First-principles data

Calculations on the ligand transfer F* + Ga(CH3)3 → CH3* + GaF(CH3)2, which hands CH3 to a top Sc atom (originally bonded to 5 F) on ScF<sub>3</sub>(100) (5-fold-coordinated site) (1.62 nm² supercell) with r2SCAN+rVV10 yield a C-Sc distance at the transition state (a bond that the reaction forms) of 2.26 Å, a Ga-F distance at the transition state (a bond that the reaction forms) of 2.08 Å, a Ga-C distance at the transition state (a bond that the reaction breaks) of 2.72 Å and a lower bound on the transition state's imaginary frequency of 85 cm-1.